| compound | space group | case | measured | method | remark | result |
|---|---|---|---|---|---|---|
| Mo2Rh3Co3 | P-6m2 | Mn substituting for Co, 1 in 9 | - | r²SCAN | - | substitution energy 0.0 eV |
| potassium barium antimonide KBaSb | F-43m, #216 | (110)-oriented surface, 14.4 Å film | - | LAK | - | electron affinity 2.2 eV |
| intermetallic V2Fe | P-3m1, #164 | - | - | BEEF-vdW | doubtful: it includes the strain energy of another functional's geometry | energy of formation -0.1 eV/atom |
| SnPtS3Se | C2/m | neutral S-on-Se antisite, 48-atom cell, from the pure elements | - | vdW-DF-cx | doubtful: it includes the strain energy of another functional's geometry | defect formation energy -0.4 eV |
| titanium arsenide TiAs | P213, #198 | - | TiAs (P63/mmc): formation enthalpy -149.7 kJ/mol | LDA | doubtful: it includes the strain energy of another functional's geometry | energy of formation -0.9 eV/atom |
| yttrium ruthenium silicide YRuSi | Pnma, #62 | (010)-oriented surface, 4.3 Å film | - | r²SCAN | - | density of states within about 0.2 eV of the Fermi level 0.502 states/eV per atom |
| Zr6MnSn2 | P-62m | - | - | PBEsol | - | density of states within about 0.4 eV of the Fermi level 1.025 states/eV per atom; shear modulus (Hill average) 42.92 GPa; Young's modulus (Hill average) 114.5 GPa; elastic constant C11 170.2 GPa; elastic constant C12 81.15 GPa; elastic constant C13 98.74 GPa |
| PdPt3S4 | P42/m | neutral Pt vacancy (site 1 of 2), 32-atom cell, from the pure elements | - | MACE-MPA-0 (machine-learned potential) | - | defect formation energy 1.4 eV |